Computed values

formula, space group, case, functional, result
BaLaAgTe2Se, Cmcm, electrons, HSE06 with spin–orbit coupling, maximum power factor divided by relaxation time at room temperature 3.3 ×10¹⁰ W/(m K² s); maximum power factor divided by relaxation time at 600 K 9.1 ×10¹⁰ W/(m K² s); maximum power factor divided by relaxation time at 900 K 17 ×10¹⁰ W/(m K² s)
Mg6Sn2Si, Immm, electrons, HSE06 with spin–orbit coupling, Seebeck coefficient S at T = 900 K and doping concentration 1e+18 cm⁻³ -123 uV/K; Seebeck coefficient S at T = 900 K and doping concentration 1e+19 cm⁻³ -196 uV/K; Seebeck coefficient S at T = 900 K and doping concentration 1e+20 cm⁻³ -265 uV/K; Seebeck coefficient S at T = 900 K and doping concentration 1e+21 cm⁻³ -106 uV/K